{"compound": "Sr2TiSnO6", "space_group": "#123", "method": "PBEsol", "formation enthalpy [eV atom⁻¹]": -2.76}